Calculations on the symmetric tilt grain boundary (112)[11̄0] of C11b-type MoSi₂ with r²SCAN + Landauer transport (remark: this method missed its lab check on pure metals' clean boundaries; sensitive to the cell, as the crystal has few channels; may not be converged) yield a resistance–area product (RA) of 14.8 fΩ m², a mean electron reflectance of 65.8 % and an areal Landauer conductance of 0.04455 ×10¹⁵ S/m².

Calculations on the CsCl-type IrAl(110) / 4 atomic planes of bcc Ta(110) / CsCl-type IrAl(110) junction (listed from the bottom up, matched at 4:6:4 surface cells, strained by up to 3.1%, each crystal's close-packed rows turned from the last one's by 16° then 16°) with r²SCAN + Landauer transport (remark: this method missed its lab check on sharp joins of pure metals; an idealized interface) yield a resistance–area product (RA) of 12.2 fΩ m², a mean electron reflectance of 79.9 % and an areal Landauer conductance of 0.06534 ×10¹⁵ S/m².

With LAK + Landauer transport, we obtain for the CsCl-type NiAl(110) / C11b MoSi2(110) junction (listed from the bottom up, matched at 8:5 surface cells, strained by up to 1.7%, each crystal's close-packed rows turned from the last one's by 24°) (remark: the same calculation in r2SCAN missed its lab check on sharp joins of pure metals; an idealized interface; sensitive to the cell, as the crystal has few channels) a resistance–area product (RA) of 10.3 fΩ m², an average electron reflection probability R from the lower NiAl side of 93.9 %, an average electron reflection probability on incidence from the upper MoSi₂ of 39.0 % and an areal Landauer conductance of 0.06421 ×10¹⁵ S/m².

With r²SCAN + Landauer transport, we obtain for the Σ51 (551)[1-10] symmetric tilt grain boundary in rock-salt TiN (remark: this method missed its lab check on pure metals' clean boundaries; may not be converged) a resistance–area product (RA) of 0.507 fΩ m², a mean electron reflectance of 39.2 % and an areal Landauer conductance of 0.7721 ×10¹⁵ S/m².

With PBEsol + spin-orbit coupling + Landauer transport, we obtain for the Σ3 (110) twist grain boundary in bcc W (remark: the same calculation in r2SCAN missed its lab check) a resistance–area product (RA) of 1.63 fΩ m², a mean electron reflectance of 55.0 % and an areal Landauer conductance of 0.3380 ×10¹⁵ S/m².

Calculations on the [111] asymmetric tilt GB, 19.1°, (1̄ 5 4̄)/(1̄ 2 1̄), in fcc Rh with r²SCAN + Landauer transport (remark: this method missed its lab check; a form of nearly equal energy has another resistance) yield a resistance–area product (RA) of 0.380 fΩ m², a mean electron reflectance of 46.7 % and an areal Landauer conductance of 1.229 ×10¹⁵ S/m².

Calculations on the Σ17 (334)[1-10] symmetric tilt grain boundary in bcc Nb with PBEsol + Landauer transport (remark: the same calculation in r2SCAN missed its lab check) yield a resistance–area product (RA) of 0.512 fΩ m², a mean electron reflectance of 49.3 % and an areal Landauer conductance of 0.9619 ×10¹⁵ S/m².

Calculations on the Co-rich antiphase boundary on (1 1 1) with displacement vector 1/2[1 0 0] in fluorite CoSi2 with LAK + Landauer transport (remark: the same calculation in r2SCAN missed its lab check on pure metals' clean boundaries) yield a resistance–area product (RA) of 1.51 fΩ m², a mean electron reflectance of 55.4 % and an areal Landauer conductance of 0.3674 ×10¹⁵ S/m².

With r²SCAN + Landauer transport, we obtain for the Σ29 (423)[11-2] symmetric tilt grain boundary in fcc Ag (remark: this method missed its lab check) a resistance–area product (RA) of 0.231 fΩ m², a mean electron reflectance of 16.8 % and an areal Landauer conductance of 0.7272 ×10¹⁵ S/m².

With PBEsol + Landauer transport, we obtain for the CsCl-type NiAl(110) / 4 atomic planes of Mo2N (fcc metal with ordered N in half of its octahedral holes)(001) / CsCl-type NiAl(110) junction (listed from the bottom up, matched at 3:2:3 surface cells, strained by up to 3.2%, each crystal's close-packed rows turned from the last one's by 11° then 11°) (remark: the same calculation in r2SCAN missed its lab check on sharp joins of pure metals; an idealized interface) a resistance–area product (RA) of 3.04 fΩ m², a mean electron reflectance of 75.7 % and an areal Landauer conductance of 0.2491 ×10¹⁵ S/m².

Calculations on the Al-terminated θ-CuAl2(110) / 4 atomic planes of W2N (fcc metal with ordered N in half of its octahedral holes)(001) / Al-terminated θ-CuAl2(110) junction (listed from the bottom up, matched at 5:6:5 surface cells, strained by up to 3.7%, each crystal's close-packed rows turned from the last one's by 16° then 16°) with LAK + Landauer transport (remark: the same calculation in r2SCAN missed its lab check on sharp joins of pure metals; an idealized interface; may not be converged; a lower structure may exist) yield a resistance–area product (RA) of 3.84 fΩ m², a mean electron reflectance of 77.0 % and an areal Landauer conductance of 0.2009 ×10¹⁵ S/m².

Calculations on the D023 Al3Zr(114) / 7 atomic planes of N-terminated rock-salt TiN(111) / D023 Al3Zr(114) junction (listed from the bottom up, matched at 1:8:1 surface cells, strained by up to 3.6%, close-packed rows parallel, the two leads aligned) with LAK + Landauer transport (remark: the same calculation in r2SCAN missed its lab check on sharp joins of pure metals; an idealized interface) yield a resistance–area product (RA) of 3.84 fΩ m², a mean electron reflectance of 59.1 % and an areal Landauer conductance of 0.1539 ×10¹⁵ S/m².